Simulation summary

1. Si(100)-(2×1) with F-saturated dimers (1 F on each dimer Si), one impact of a neutral 5 eV Cl atom, polar angle 0°, aim 0.1 Å from highest Si, trajectory clearing F at 1.5 Å above the top by 0.59 Å and Si at the top by 0.10 Å, T_slab = 0 K, depth origin at the host's highest atom, positive downward: r2SCAN molecular dynamics (remark: one trajectory, not a mean) kinetic energy of the projectile (at 1.3 fs) 5.12 eV, kinetic energy of the projectile (at 13.2 fs) 5.08 eV, kinetic energy of the projectile (at 25.4 fs) 4.44 eV, kinetic energy of the projectile (at 35.5 fs) 2.37 eV, kinetic energy of the projectile (at 42.6 fs) 1.34 eV, kinetic energy of the projectile (at 67.6 fs) 1.32 eV